Simulation summary

According to DFT (PBE), GaAl2N2As (Imm2) has a lowest optical phonon frequency at Γ (imaginary shown as negative) of 116.8 cm-1.
At the MACE-MPA-0 (machine-learned potential) level, cuprite (Cu2O) ((001)-plane biaxial strain: +1.2%) shows a lowest optical phonon frequency at Γ (imaginary shown as negative) of 54.13 cm-1.
At the DFT (PBEsol) level, GaIn3P4 (P-43m) (-3.6% [110] uniaxial strain, lateral dimensions fixed) shows a lowest optical phonon frequency at Γ (imaginary shown as negative) of 60.10 cm-1.
At the DFT (PBE) level, TiSiO4 (Cmmm) (+1% biaxial strain in the (010) plane) shows a lowest optical phonon frequency at Γ (imaginary shown as negative) of -116.2 cm-1.